{"compound": "GeAs2Te4", "space_group": "R-3m", "method": "r2SCAN+rVV10", "theoretical electronic band gap of a single layer [eV]": 0.57, "theoretical minimum direct band gap of the monolayer [eV]": 0.65, "theoretical single-layer band gap including spin-orbit interaction [eV]": 0.55}
{"compound": "ZnAs2F8", "space_group": "C2/c", "method": "hybrid DFT (HSE06)", "theoretical electronic band gap of a single layer [eV]": 6.67}